Calculated properties

At the r2SCAN+rVV10 level, Ca4SbAsN [Cmcm] shows a mean atomic volume of 24.4 Å3/atom.

At the DFT-r2SCAN level, K4Rh3IrSe8 [R-3m] shows a mean atomic volume of 22.9 Å3/atom.

At the DFT-r2SCAN level, ScHf2Rh4Zn [R-3m] shows a mean atomic volume of 16.0 Å3/atom.

According to DFT-r2SCAN, Li4MgN3H3 [Imm2] has a mean atomic volume of 8.3 Å3/atom.

According to r2SCAN+rVV10, Rb3YU2Se6 [C2/m] has a mean atomic volume of 31.6 Å3/atom.

At the DFT-r2SCAN level, Rb3DyTm2O6 [C2/m] shows a mean atomic volume of 16.6 Å3/atom.

According to DFT-r2SCAN, YRhPtSi2 [P4/nmm] has a mean atomic volume of 16.7 Å3/atom.

At the DFT-r2SCAN level, Ca3Ni2Sn3 [C2/m] shows a mean atomic volume of 23.6 Å3/atom.

According to r2SCAN+U, Nd3Ti3O8Se2 [P2_1/m] has a mean atomic volume of 15.4 Å3/atom.

According to DFT-r2SCAN, NiRh14Al [P4/mmm] has a mean atomic volume of 13.6 Å3/atom.

According to r2SCAN+U, SrMnF6 [Fm-3m] has a mean atomic volume of 18.7 Å3/atom.

According to DFT-r2SCAN, SrScBS4 [P2_1/m] has a mean atomic volume of 19.9 Å3/atom.

At the DFT-r2SCAN level, KMnCuAs2 [I-4m2] shows a mean atomic volume of 22.0 Å3/atom.

According to DFT-r2SCAN, SrAuScSe3 [Cmcm] has a mean atomic volume of 24.0 Å3/atom.

At the r2SCAN+rVV10 level, dibromodichlorosilane [C2/c] shows a mean atomic volume of 30.4 Å3/atom.

At the r2SCAN+rVV10 level, La4Bi2N2Se [C2/m] shows a mean atomic volume of 29.5 Å3/atom.

According to DFT-r2SCAN, Ag4F3 [Amm2] has a mean atomic volume of 14.5 Å3/atom.

At the DFT-r2SCAN level, Sr2Ni3CuAs4 [P-4m2] shows a mean atomic volume of 17.5 Å3/atom.

At the DFT-r2SCAN level, ScMn3P2 [C2/m] shows a mean atomic volume of 13.7 Å3/atom.

At the r2SCAN+rVV10 level, Tl3La2HoS6 [C2/m] shows a mean atomic volume of 27.7 Å3/atom.

According to DFT-r2SCAN, MgNi2In [P4/mmm] has a mean atomic volume of 14.4 Å3/atom.

At the DFT-r2SCAN level, CsRbPbF6 [P312] shows a mean atomic volume of 24.5 Å3/atom.

According to DFT-r2SCAN, Ga2Al [P4/mmm] has a mean atomic volume of 17.8 Å3/atom.

At the DFT-r2SCAN level, La8CoRh2Cu [P2/m] shows a mean atomic volume of 31.4 Å3/atom.

According to DFT-r2SCAN, LaYRh4Ge4 [P4/mmm] has a mean atomic volume of 18.1 Å3/atom.

At the r2SCAN+rVV10 level, K3Cu3Ta2Se8 [C2/c] shows a mean atomic volume of 26.9 Å3/atom.

At the DFT-r2SCAN level, LaCuSb [P-6m2] shows a mean atomic volume of 24.9 Å3/atom.

According to DFT-r2SCAN, Ir2NiGa [P4/mmm] has a mean atomic volume of 13.1 Å3/atom.

At the DFT-r2SCAN level, MgCo2B2 [I4/mmm] shows a mean atomic volume of 9.6 Å3/atom.

At the DFT-r2SCAN level, CaPtGeSi [Cmcm] shows a mean atomic volume of 19.4 Å3/atom.

According to DFT-r2SCAN, NiSeS [P2_13] has a mean atomic volume of 16.8 Å3/atom.

At the DFT-r2SCAN level, Ba3Pt2In [P2_1/c] shows a mean atomic volume of 34.7 Å3/atom.